Formula  Space group  System  experimental value  Theory  Remark  Result
GeSi3  P-4m2  (100) biaxial strain, ε = +2%  -  HSE06@PBE  -  calculated minimum direct band gap 1.017 eV
GeSiO4  C2  +0.8% biaxial strain in the (001) plane  -  LDA  -  cell parameter a 4.931 Å; unit-cell parameter b 8.943 Å; lattice constant c 8.254 Å; D_calc 3.006 g cm⁻³; mean nearest-neighbor separation 1.641 Å; shortest Si–X distance (X in the first shell) 1.604 Å
Ta2MoLi  Fm-3m  in the unit cell of Ta2MoZn  -  r2SCAN  doubtful  Fermi velocity averaged over the Fermi surface 3.992 10⁵ m/s
Ta4NbW3C4  Pm  -  -  r²SCAN+rVV10  -  DOS near EF (about ±0.4 eV) 0.351 states/eV per atom
Rb2TaNbO6  Fm-3m  -  -  HSE06@PBE  -  calculated minimum direct band gap 3.566 eV
PdZrP2  P4/nmm  -  -  PBE  -  wavenumber of the lowest-lying optical phonon at the Brillouin zone centre (negative if imaginary) -88.74 cm-1
In2S3  R-3m  -0.75% biaxial strain in the (0001) plane  unstrained In2S3 (I41/amd): density 4.63 g/cm³  PBE+D3(BJ)  -  cell parameter a 3.781 Å; lattice constant c 26.54 Å; D_calc 4.940 g cm⁻³; mean nearest-neighbor separation 2.576 Å; shortest In–X distance (X in the first shell) 2.515 Å; longest In–neighbour distance in the first coordination sphere 2.818 Å
Sc2Ge2Te5  P-3m1  at 2 GPa  -  rev-vdW-DF2  -  average electron effective mass 0.46 m₀